Calculated properties

orthorhombic Au2 Hf1 Rb2 S4 [No. 21] by HISS+SOC -> electron effective mass m* 0.32 mₑ
monoclinic Al1 B1 In1 P3 [No. 8] by rMGGAC -> electron effective mass m* 0.35 mₑ
trigonal Pb2 Sr1 Te3 [No. 164] by HSE06 -> electron effective mass m* 0.19 mₑ
Ca6SnO8 [Fm-3m] by r2SCAN -> electron effective mass m* 0.42 mₑ
rhombohedral Cd2 Mg1 O4 Zn1 [No. 160] by AM05+U (remark: doubtful: the gap is so narrow that the bands may be inverted) -> electron effective mass m* 0.12 mₑ
monoclinic ordered Si0.5Ge1.5C3 [No. 8] by vdW-DF3-opt2 -> electron effective mass m* 0.48 mₑ
monoclinic Ag1 S2 Y1 [No. 5] by mBJ -> electron effective mass m* 0.58 mₑ
Pb2ZnI6 [P-31m] by r²SCAN+D3(BJ) -> electron effective mass m* 0.69 mₑ
tetragonal Ag1 Na1 S4 Sn1 Zn1 [No. 82] by PBEsol -> electron effective mass m* 0.18 mₑ
Mg2Cd3Se3Te2 [R3m] by PBEsol -> electron effective mass m* 0.08 mₑ
rhombohedral ordered Mg0.75Zn0.25Se [No. 166] by r2SCAN -> electron effective mass m* 0.28 mₑ
ilmenite-type calcium metaplumbate by r2SCAN -> electron effective mass m* 0.38 mₑ
trigonal Cd1 Mg4 O6 Zn1 [No. 164] by LDA -> electron effective mass m* 0.40 mₑ
triclinic Hg1 In2 Se1 Te3 [No. 1] by r2SCAN -> electron effective mass m* 0.11 mₑ
trigonal As1 Ga6 N5 [No. 157] by PBEsol -> electron effective mass m* 0.12 mₑ
rhombohedral Al4 In1 N2 P3 [No. 160] by r2SCAN (remark: doubtful: the gap is so narrow that the bands may be inverted) -> electron effective mass m* 0.14 mₑ